O diffusion along the Σ5 (001) twist grain boundary in bcc Mo by DFT (r2SCAN) (remark: this method missed its lab check) → energy of the substitutional O above the most stable state of O there 1.12 eV, energy of the interstitial O above the most stable state of O there 0.00 eV